First-principles data

r2SCAN meta-GGA gives tetragonal InAl₄P₅ in I4̄, No. 82 a computed largest gap near EF of 2.004 eV and a computed ε(lowest unoccupied) − ε(highest occupied) of 2.004 eV.
evGW0@PBEsol predicts that a 2D form of hexagonal SnZnTe₂ in P6₃mc, No. 186 (1 layer) has a computed min. direct gap of 2.510 eV.
PET-OMat-S (machine-learned potential) predicts that Cr substituting for Au in Nb3Au2 in I4/mmm (1 in 10) has a ΔE_sub of 1.25 eV.
HSE06 hybrid DFT predicts that the (100) surface of Zr2CoNi in P21/m (9.8 Å film) has a DOS within ~0.2 eV of EF of 0.645 states/eV per atom.
r2SCAN meta-GGA gives tetragonal Fe₂HfF₈(110) surface in I4̄2m, No. 121 (7.0 Å film) a maximum local spin moment of 3.536 μ_B.
r2SCAN meta-GGA predicts that Ca6O5F in C2/m has a lattice parameter a of 5.885 Å, a b of 10.19 Å, a lattice parameter c of 5.881 Å, a density ρ of 3.391 g/cc, a nearest-neighbor distance averaged over all atoms of 2.353 Å and a conventional-cell β of 109.5 deg.
HSEsol gives ilmenite-type ZnGeO₃(101̄1) surface in R3̄, No. 148 (12.4 Å film) a CBM depth below vacuum of 4.69 eV.
DFT (PBEsol) predicts that trigonal SrMgAu₂Ga₂ in P3̄m1, No. 164 has an elastic constant C33 of 89.40 GPa, an elastic constant C44 of 24.00 GPa, a Hill-averaged Poisson ratio of 0.301, a longitudinal sound speed in the polycrystalline material of 3.632 km s⁻¹, a transverse elastic wave velocity in the polycrystal of 1.938 km s⁻¹ and a θD from the mean sound velocity of 233.7 K.
r2SCAN meta-GGA gives tetragonal Zr₂AuZn(110) surface in P4/mmm, No. 123 (4.4 Å film) a nearest-neighbor distance averaged over all atoms of 2.824 Å, a slab thickness d between the centres of the outermost atoms of 2.270 Å and a minimum interatomic distance of 2.816 Å.
HSE06 hybrid DFT gives the (010) surface of Zr2Ta3Ge4 in P21/c (13.9 Å film) a computed bandgap energy of 0.00 eV.
DFT (PBEsol) gives a neutral titanium-site vacancy (site 1 of 2) in orthorhombic Zr₂Ti₃N₅ in Immm, No. 71 (50-atom cell) a DOS within ~0.4 eV of EF of 0.372 states/eV per atom.
DFT-LDA predicts that a neutral zirconium-site vacancy (next to 5 Te and 8 Zr) in monoclinic Zr₂Te in C2/m, No. 12 (36-atom cell) has a DOS within ~0.4 eV of EF of 0.850 states/eV per atom.